Simulation summary

Rh₂PrSi₂ (space group I4/mmm) was studied in r²SCAN, where its wavelength (dip in reflectance) equals 480 nm and its reflectance (dip in reflectance) equals 38 %.
Ru₂Sr₂CP₂ (space group C2/m) was studied in r²SCAN, where its wavelength (dip in reflectance) equals 520 nm and its reflectance (dip in reflectance) equals 37 %.
Within r²SCAN, CaMnGe3 (space group P63/mmc) is found to have a wavelength (dip in reflectance) of 420 nm and a reflectance (dip in reflectance) of 51 %.
Within r²SCAN, BaAu4In2Al (space group R-3m) is found to have a wavelength (dip in reflectance) of 620 nm and a reflectance (dip in reflectance) of 64 %.
Zn₂AuPt (space group I4/mmm) was studied in r²SCAN, where its wavelength (dip in reflectance) equals 420 nm and its reflectance (dip in reflectance) equals 43 %.
Within r²SCAN, V₄Ti₂Si₃C₃ (space group C2/c) is found to have a wavelength (dip in reflectance) of 420 nm and a reflectance (dip in reflectance) of 41 %.
BaGeP (space group P2₁/m) was studied in r2SCAN+rVV10, where its wavelength (dip in reflectance) equals 450 nm and its reflectance (dip in reflectance) equals 24 %.
ScLaAs (space group P4/nmm) was studied in r2SCAN+rVV10, where its wavelength (dip in reflectance) equals 470 nm and its reflectance (dip in reflectance) equals 32 %.
Within r²SCAN, Al₃Au₃Y (space group P2₁/m) is found to have a wavelength (dip in reflectance) of 600 nm and a reflectance (dip in reflectance) of 50 %.
Within r²SCAN, Rh₄TiLa₂As₃ (space group P4̄m2) is found to have a wavelength (dip in reflectance) of 450 nm and a reflectance (dip in reflectance) of 45 %.
CaAg2Zn9 (space group R-3m) was studied in r²SCAN, where its wavelength (dip in reflectance) equals 530 nm and its reflectance (dip in reflectance) equals 63 %.
Within r2SCAN+rVV10, La₈P₃NSe₄ (space group R3̄m) is found to have a wavelength (dip in reflectance) of 720 nm and a reflectance (dip in reflectance) of 6 %.
RuMg₂Sc (space group P4mm) was studied in r²SCAN, where its wavelength (dip in reflectance) equals 570 nm and its reflectance (dip in reflectance) equals 46 %.
NbZr₂Mg (space group P4/mmm) was studied in r²SCAN, where its wavelength (dip in reflectance) equals 640 nm and its reflectance (dip in reflectance) equals 48 %.
Within r2SCAN+rVV10, InCa₂SrN (space group P4/mmm) is found to have a wavelength (dip in reflectance) of 470 nm and a reflectance (dip in reflectance) of 24 %.
BeNb₂Ge (space group P2₁/m) was studied in r²SCAN, where its wavelength (dip in reflectance) equals 390 nm and its reflectance (dip in reflectance) equals 46 %.
Within r²SCAN, Al₄Ga₃Sr (space group P4/mmm) is found to have a wavelength (dip in reflectance) of 540 nm and a reflectance (dip in reflectance) of 60 %.
Mo₃V₅ (space group P4/mmm) was studied in r²SCAN, where its wavelength (dip in reflectance) equals 420 nm and its reflectance (dip in reflectance) equals 53 %.
Pt₃RhCa₂As₄ (space group P4̄m2) was studied in r²SCAN, where its wavelength (dip in reflectance) equals 420 nm and its reflectance (dip in reflectance) equals 34 %.
ordered BaZn₂Ga₁.₅Al₀.₅ (space group P4̄m2) was studied in r²SCAN, where its wavelength (dip in reflectance) equals 670 nm and its reflectance (dip in reflectance) equals 49 %.
SnAu₃Sr₂ (space group Pmm2) was studied in r²SCAN, where its wavelength (dip in reflectance) equals 520 nm and its reflectance (dip in reflectance) equals 42 %.
Hg₂Ag₂I₃ (space group C2/m) was studied in r2SCAN+rVV10, where its wavelength (dip in reflectance) equals 390 nm and its reflectance (dip in reflectance) equals 20 %.
PuSrGe (space group P4/nmm) was studied in r²SCAN, where its wavelength (dip in reflectance) equals 690 nm and its reflectance (dip in reflectance) equals 33 %.
IrV (space group Cmmm) was studied in r²SCAN, where its wavelength (dip in reflectance) equals 610 nm and its reflectance (dip in reflectance) equals 61 %.
Rh2AuSn4 (space group R-3m) was studied in r²SCAN, where its wavelength (dip in reflectance) equals 530 nm and its reflectance (dip in reflectance) equals 50 %.
Within r²SCAN, PtCo₄Fe₃ (space group P4/mmm) is found to have a wavelength (dip in reflectance) of 450 nm and a reflectance (dip in reflectance) of 54 %.
Within r²SCAN, Al₂Ir (space group Cmcm) is found to have a wavelength (dip in reflectance) of 450 nm and a reflectance (dip in reflectance) of 37 %.
Within r²SCAN, RhPrC₂ (space group Amm2) is found to have a wavelength (dip in reflectance) of 400 nm and a reflectance (dip in reflectance) of 35 %.
Within r²SCAN, ordered Ba₀.₄Ca₀.₆AlSi (space group P6̄m2) is found to have a wavelength (dip in reflectance) of 720 nm and a reflectance (dip in reflectance) of 35 %.
Within r2SCAN+rVV10, FeLa (space group R3̄m) is found to have a wavelength (dip in reflectance) of 580 nm and a reflectance (dip in reflectance) of 54 %.
Within r²SCAN, SrAg2Sn2 (space group P4/nmm) is found to have a wavelength (dip in reflectance) of 510 nm and a reflectance (dip in reflectance) of 32 %.
Within r²SCAN, Sn₄Zn₃CuBa₂ (space group P4̄m2) is found to have a wavelength (dip in reflectance) of 720 nm and a reflectance (dip in reflectance) of 48 %.